With r2SCAN, we obtain for Si substituting for B (site 2 of 2) in Ca4LuB3O10 (Cm) (1 in 6) a lattice constant a of 8.105 Å, a lattice constant b of 16.10 Å, a lattice constant c of 3.530 Å, a mean distance from the doped site to its 3 nearest neighbours of 1.611 Å and a change in volume per atom of 2.583 %.
Calculations on Ir$_{12}$NiRu$_{3}$ (Immm, #71) with PET-OMat-S (machine-learned potential) yield a volume of 14.2 Å³ per atom.
Calculations on TlCu$_{3}$Se$_{2}$(100) surface (C2/m, #12) (t$_{film}$ = 13.8 Å) with MACE-MPA-0 (machine-learned potential) yield a surface energy of 0.32 J/m².
With TPSS, we obtain for the $\mathrm{Sn_{In}}$ defect in Au$_{5}$In (R32, #155) (sublattice concentration 1/4) (remark: doubtful) a density of states within about 0.4 eV of the Fermi level of 0.335 states/eV per atom.